Computed values

r2SCAN+U gives monoclinic FeCaF5 (P2_1/c) a net magnetic moment μ of 0.00 μ_B/atom.
r²SCAN predicts that tetragonal Al2RhMn (I4/mmm) has a ΔE_f of -0.69 eV per atom.
r²SCAN predicts that orthorhombic AuSc3O(121) (Imma) has a work function φ of 2.64 eV.
r²SCAN predicts that tetragonal barium ditelluride(112) (I4/mcm) has an ionization potential of 4.01 eV.
Boltzmann equation in PET-MAD, on a structure that the potential relaxed and DFT didn't predicts that trigonal Hf2N2S (P-3m1) (temperature: 300) has a κ_C/(κ_P + κ_C) at 300 K (phonon BTE, ML potential) of 0.80 %, a relative weight of the four-phonon channel in the scattering of phonons that carry heat, from MLIP-based Boltzmann transport at 300 K of 4.8 %, a κ-weighted median phonon MFP (MLIP, BTE, 300 K) of 29.2 nm, an aa component of the lattice thermal conductivity tensor at 300 K (phonon Boltzmann equation, ML interatomic potential) of 14.11 W m⁻¹ K⁻¹, a MLIP-BTE κ_l ∥ b at 300 K of 14.11 W m⁻¹ K⁻¹ and a c-axis phonon thermal conductivity κ_ph at T = 300 K (Boltzmann transport equation, MLFF) of 7.96 W m⁻¹ K⁻¹.
r2SCAN+rVV10 predicts that triclinic Ni2Ti13 (P-1) has a ΔE_f of -0.07 eV per atom.
r2SCAN+rVV10 gives orthorhombic neodymium diantimonide(112) (Cmce) a surface formation energy of 0.83 J/m².
r2SCAN with independent particles and HSE06's gap, where absorption reaches 1 per μm gives orthorhombic PtAgPS2 (Cmc2_1) (remark: by direct transitions alone, 0.45 eV above the indirect gap) an optical absorption edge taken at α = 1 μm⁻¹ of 1.34 eV.
r²SCAN predicts that tetragonal CuMn (P4/mmm) has a volume per atom of 13.3 Å^3/atom.
HSE06, with r2SCAN's spin-orbit correction gives orthorhombic perovskite lanthanum yttrium oxide a calculated photodiode band gap of 6.32 eV.
r2SCAN with independent particles and HSE06's gap, at 589 nm predicts that Al4C2SeS (P3m1) has a birefringence at 589 nm (if below the direct band gap) of 0.096 and a refractive index at 589 nm (for photon energies below the direct gap) of 2.52.
r2SCAN, for the best-conducting or the mean polarisation gives tetragonal Zr5Si4 (P4_12_12) (remark: above a zero of ε1 at 1.00 eV that is too damped to count) a lowest plasmon energy for the most conductive or the average polarisation of 17.78 eV.
r²SCAN gives monoclinic InTa8C4 (C2/m) a B_0 of 235 GPa.
r²SCAN predicts that tetragonal Cr2La3N6 (I4/mmm) has a mass density of 6.77 g cm⁻³, a ΔE vs. competing phases of 111 meV per atom, a cohesive energy of the solid of 5.51 eV per atom and an electronic density of states at the Fermi level N(E_F) of 0.37 per eV per atom.
r2SCAN, from the Fermi surface predicts that tetragonal Pd6PaLi (P4/mmm) has a direction-averaged plasma frequency of 3.65 eV.
r²SCAN gives the (01-15) surface of Nb4Ru (R-3m) a surface formation energy of 2.50 J/m².